formula  space group  method  density of states at the Fermi energy including spin-orbit interaction [per eV per atom]
Sc₄SbTe₃  Cmmm  r2SCAN+rVV10  0.61